GeTi₂ in I4/mcm; HSE12s; electronic DOS in a window of about ±0.4 eV centered on the Fermi energy 0.409 states/eV per atom; maximum phonon frequency at Γ (simulation cell) 355.4 cm^-1
H₆Hf₂Te₃Ti in Cm; PBEsol; electronic DOS in a window of about ±0.4 eV centered on the Fermi energy 0.208 states/eV per atom; maximum phonon frequency at Γ (simulation cell) 1324 cm^-1; ΔE_mix vs. R3m HfTeH₂ and R3m TiTeH₂ 9.612 meV per atom
CoHf₄Zn in P4/mmm; PBEsol; electronic DOS in a window of about ±0.4 eV centered on the Fermi energy 0.744 states/eV per atom; maximum phonon frequency at Γ (simulation cell) 175.6 cm^-1
NbW4RuC6 in P-6m2; PBEsol; electronic DOS in a window of about ±0.4 eV centered on the Fermi energy 0.319 states/eV per atom; Hill shear modulus 236.9 GPa; E_Hill 587.9 GPa; stiffness matrix element C11 657.1 GPa; stiffness matrix element C12 232.2 GPa; stiffness matrix element C13 182.9 GPa
CaNiP₂Pd in F222; rVV10; electronic DOS in a window of about ±0.4 eV centered on the Fermi energy 0.475 states/eV per atom
Al₃GaY₂Zn₄ in C222; r²SCAN+rVV10; electronic DOS in a window of about ±0.4 eV centered on the Fermi energy 0.244 states/eV per atom; ΔE_mix vs. I4/mmm YZn₂Ga₂ and I4/mmm YZn₂Al₂ -0.597 meV per atom
AlAs₂Ga₅N₄ in P3m1, at the lattice parameters of Ga₅AlN₄P₂; LDA; electronic DOS in a window of about ±0.4 eV centered on the Fermi energy 0.115 states/eV per atom
BeZnPb2P2As2 in P1; LDA; electronic DOS in a window of about ±0.4 eV centered on the Fermi energy 0.091 states/eV per atom